Calculations on the reaction Al* + 3 HCl(g) + DME(g) → Al vacancy holding 3 H + AlCl3(DME)(g) (DME = 1,2-dimethoxyethane) at a top Al atom (originally bonded to 3 O) on bare alpha-Al2O3(0001) (1.37 nm² cell) with r²SCAN+rVV10 (remark: not checked against measurements) yield an overall reaction energy per atom removed of -2.86 eV.
Calculations on the reaction La* + 3 Cl* + en(g) → La vacancy + LaCl3(en)(g) (en = ethylenediamine) at a top La atom (originally bonded to 8 Cl) on (10-10) facet of LaCl3 (1.96 nm² cell) with r²SCAN+rVV10 (remark: not checked against measurements) yield an overall reaction energy per atom removed of 2.81 eV.
Calculations on the etch reaction SnF4(s) + 3 Htfac(g) → SnF(tfac)3(g) + 3 HF(g) (tfac = trifluoroacetylacetonate) of bulk SnF4 (I4/mmm) with RPBE//r²SCAN+rVV10 (remark: only r2SCAN+rVV10 has a lab check's verdict) yield an overall reaction energy per atom removed of 1.20 eV.
With HSE06-D3(BJ)//r²SCAN+rVV10, we obtain for the etch reaction ScF3(s) + 2 C2H6(g) → ScF(C2H5)2(g) + 2 HF(g) of ScF3(s) (Pm-3m) (remark: only r2SCAN+rVV10 has a lab check's verdict) an overall reaction energy per atom removed of 8.80 eV.
With r²SCAN+rVV10, we obtain for the reaction Zr* + 4 F* + 4 C2H6(g) → Zr vacancy + Zr(C2H5)4(g) + 4 HF(g) at a top Zr atom (originally bonded to 6 F) on amorphous-state ZrF4 (1.39 nm² cell) (remark: this method missed its lab check on which materials etch; one site of one small amorphous model) an overall reaction energy per atom removed of 13.27 eV.
Calculations on the etch reaction NiF2(s) + 2 HI(g) → NiI2(g) + 2 HF(g) of NiF2(s) (P42/mnm) with ωB97M-V//r²SCAN+rVV10 (remark: only r2SCAN+rVV10 has a lab check's verdict) yield an overall reaction energy per atom removed of 2.04 eV.
Calculations on the etch reaction FeF3(s) + 2 Hacac(g) → FeF(acac)2(g) + 2 HF(g) of bulk FeF3 (R-3c) with HSE06-D3(BJ)//r²SCAN+rVV10 (remark: only r2SCAN+rVV10 has a lab check's verdict) yield an overall reaction energy per atom removed of 1.42 eV.
With rev-vdW-DF2//r²SCAN+rVV10, we obtain for the reaction Li* + F* + en(g) → Li vacancy + LiF(en)(g) (en = ethylenediamine) at a top Li atom (originally bonded to 5 F) on (100) facet of LiF (1.18 nm² cell) (remark: not checked against measurements) an overall reaction energy per atom removed of 2.50 eV.
With ωB97M-V//r²SCAN+rVV10, we obtain for the reaction Hf* + 4 F* + 4 HNMe2(g) → Hf vacancy + Hf(NMe2)4(g) + 4 HF(g) at a top Hf atom (originally bonded to 6 F) on amorphous-state HfF4 (1.39 nm² cell) (remark: r2SCAN+rVV10 missed its lab check on which materials etch; one site of one small amorphous model) an overall reaction energy per atom removed of 7.77 eV.
With rev-vdW-DF2//r²SCAN+rVV10, we obtain for the reaction Zr* + 4 F* + 4 HI(g) → ZrI4(g) + 4 HF(g) at the added Zr atom (originally bonded to 6 F) on β-ZrF4(100) with one added ZrF4 unit (1.54 nm² cell) (remark: r2SCAN+rVV10 missed its lab check on which materials etch) an overall reaction energy per atom removed of 2.66 eV.
Calculations on the etch reaction CaO(s) + 2 Hhfac(g) → Ca(hfac)2(g) + H2O(g) of CaO(s) (Fm-3m) with r²SCAN+rVV10 yield an overall reaction energy per atom removed of -0.25 eV.
Calculations on the etch reaction MgF2(s) + 2 NH3(g) → Mg(NH2)2(g) + 2 HF(g) of MgF2(s) (P42/mnm) with rev-vdW-DF2//r²SCAN+rVV10 (remark: only r2SCAN+rVV10 has a lab check's verdict) yield an overall reaction energy per atom removed of 6.43 eV.